According to MS0, a substitutional Mn impurity at the Fe site (Mn_{Fe}) in Fe2S2Tl (No. 139) (sublattice concentration 1/10) has an electronic DOS in a window of about ±0.4 eV centered on the Fermi energy of 0.450 states/eV per atom.
At the r2SCAN meta-GGA level, Sr2Rh4Sn3Sb (P-4m2) shows an electronic DOS in a window of about ±0.4 eV centered on the Fermi energy of 0.533 states/eV per atom.
According to vdW-DF3-opt1, a neutral Al-on-As antisite (Al_{As}) in AlAsC2Nb4 (No. 187) (calculated in a cell of 32 atoms) has an electronic DOS in a window of about ±0.4 eV centered on the Fermi energy of 0.377 states/eV per atom.
According to r2SCAN+SOC, a substitutional Zn impurity at the In site (Zn_{In}) in Ca5In2 (No. 15) (sublattice concentration 1/8) has an electronic DOS in a window of about ±0.4 eV centered on the Fermi energy of 0.619 states/eV per atom.
At the rev-vdW-DF2 level, RhS8Sb3 (No. 166) shows an electronic DOS in a window of about ±0.4 eV centered on the Fermi energy of 0.417 states/eV per atom.
At the rVV10 level, Co9Fe2Mn (No. 123) shows an electronic DOS in a window of about ±0.4 eV centered on the Fermi energy of 1.274 states/eV per atom, a spin polarisation in the vicinity of the Fermi level of -35.91 % and a largest atomic spin magnetic moment of 2.505 μB.
According to r2SCAN+SOC, the neutral Nb vacancy (V_{Nb}) in C6NbTa5 (No. 164) (calculated in a cell of 48 atoms) has an electronic DOS in a window of about ±0.4 eV centered on the Fermi energy of 0.289 states/eV per atom.
At the r2SCAN meta-GGA level, a neutral Ti vacancy (site 2 of 3) in Ti3TaWC5 (R3m) (40-atom cell) shows an electronic DOS in a window of about ±0.4 eV centered on the Fermi energy of 0.268 states/eV per atom.